Calculated properties

Tb₂Ni₂Ir₂As₃ (#119)
functional: DFT-r2SCAN
formation energy from the elements: -0.89 eV/atom

GaSb, doped with 10^16.5 cm⁻³ Si, grown at 700 °C with anion share 0.5
functional: VASP (PBEsol with hybrid band edges)
remark: in holes, at the solubility limit
log₁₀(doping limit/cm⁻³): 19.70